intermetallic VBi (Pmma) by r2SCAN+rVV10 => calculated E_g^SOC 0.00 eV
silver phosphide (AgP15) (P-1), P vacancy (V_P), Wyckoff 2i, x = 0.37, y = 0.55, z = 0.63, growth conditions giving the defect its lowest formation energy by r2SCAN+rVV10 with HSE06 band edges (remark: further charges may be stable) => formation energy with the Fermi level at midgap 1.61 eV